Computed values

compound & symmetry & system & method & remark & ionization energy [eV] \\
\hline
Ca2PN3 (001) surface & Cmce, orthorhombic & d_slab = 16.8 Å & r2SCAN+D3(BJ) & - & 4.27 \\
In2PSb (100) surface & C2, monoclinic & d_slab = 10.9 Å & r2SCAN+D3(BJ)-ATM+SOC & - & 4.94 \\
h-BN & P6_3/mmc, hexagonal & atomically thin sheet, 2-layer slab & DFT-LDA & - & 6.12 \\
Y2CN2O2 & P-3m1 & (11-20) surface, 9.2 Å film & MVS & - & 4.85 \\
ScBiSb2Se6 & - & atomically thin sheet & DFT-LDA & doubtful & 5.57 \\
1T-HfSe2 & P-3m1, trigonal & atomically thin sheet, 4-layer slab & LDA+SOC & - & 5.51 \\
Al2AsSb (11-20) surface & P3m1, trigonal & d_slab = 6.3 Å & HSE12 & - & 5.70 \\
strontium osmium oxide (SrOs2O6) & P-31m, trigonal & (11-20) facet, d_slab = 10.6 Å & DFT (r2SCAN) & doubtful: the cells may differ in a second way, such as a distortion that only some of them made, so their differences needn't come from the stated change & 4.69 \\
calcium zinc oxide (CaZnO2) & P3_121, trigonal & (10-10) facet, d_slab = 6.3 Å & hybrid DFT (HSE06) & - & 5.64 \\
Ba2MgF6 & - & (100) film, about 8 Å thick (on the ordered crystal's own axes) & HISS & - & 9.57 \\
barium gold bismuth selenide (BaAuBiSe3) & P2_1/m, monoclinic & (010) facet, d_slab = 6.4 Å & SCAN+rVV10 & doubtful: the cells may differ in a second way, such as a distortion that only some of them made, so their differences needn't come from the stated change & 4.47 \\
GeSSe & Pmm2 & sheet, 3 layers & HISS & doubtful & 4.67 \\